Computed values

According to PBEsol, orthorhombic silver arsenide (Pmm2) has an average DOS within approximately ±0.2 eV of the Fermi level of 0.290 states/eV per atom.
At the WC level, LuYHg6 (R-3m) shows an average DOS within approximately ±0.2 eV of the Fermi level of 0.383 states/eV per atom.
According to r2SCAN, cubic Cd3Bi2 (Pn-3m) (remark: doubtful) has an average DOS within approximately ±0.2 eV of the Fermi level of 0.332 states/eV per atom.
According to PBEsol, CrMn3Ge4 (R3) (-2.4% uniaxial strain along [0001]) has an average DOS within approximately ±0.2 eV of the Fermi level of 0.752 states/eV per atom, a spin polarisation in the vicinity of the Fermi level of 16.99 % and a max. atomic spin moment ms of 1.984 μ_B.
According to PBE, hexagonal CrWN2 (P-6m2) ((0001) in-plane biaxial strain of -1.5%) has an average DOS within approximately ±0.2 eV of the Fermi level of 0.767 states/eV per atom, an avg. Fermi velocity vF of 3.606 10⁵ m/s and a max. atomic spin moment ms of 0.001 μ_B.
At the LDA level, rhombohedral Hf2RuNiSi2 (R-3m) (under 1.5 GPa pressure) shows an average DOS within approximately ±0.2 eV of the Fermi level of 0.288 states/eV per atom.
At the SCAN level, rhombohedral SrAg4Sb2 (R-3m) (lattice fixed to that of SrAg4Bi2) shows an average DOS within approximately ±0.2 eV of the Fermi level of 0.097 states/eV per atom.
At the PBE level, tetragonal CoRhNiAl3 (P4mm) shows an average DOS within approximately ±0.2 eV of the Fermi level of 0.421 states/eV per atom, a spin polarisation in the vicinity of the Fermi level of 15.50 % and a max. atomic spin moment ms of 0.462 μ_B.